Computed values

clean Pt(111), surface Pt atom (bonded to 9 Pt, and to Mo of the adsorbate; 0.1 Å above the adsorbate-free surface's top heavy atom) beside the adsorbed product of the step MoOCl4 → MoOCl3* + Cl*, coverage 0.94 per nm² by r²SCAN on r²SCAN+rVV10 geometries (remark: the program warned about the relaxation's electronic state; the product may have lower forms) -> Pt Bader charge (ground state) -0.26 e, final-state partial charge on Pt from Bader analysis, including the charge of the core hole -0.18 e